DFT results

Task: estimate the r2SCAN meta-GGA result for an H atom (neighbours Zn at 1.78 Å (which has 3 O), In at 1.97 Å (5 O), Zn at 1.97 Å (3 O); nearest O at 2.72 and 2.74 Å) at an O vacancy holding one H (charge +1; as H on metal; the missing O was bonded to 1 In and 3 Zn; nearest metals Zn at 1.9 Å, In at 1.9 Å, Zn at 2.0 Å, Zn at 3.1 Å and Zn at 3.2 Å) in reduced-density amorphous InGaZnO4 (ρ = 4.75 g cm⁻³) (remark: such values missed their lab check, which had only other elements; a learned potential made the glass).
Answer: ²H NMR quadrupolar coupling parameter C_Q -0.038 MHz and electric-field-gradient (EFG) asymmetry η 0.81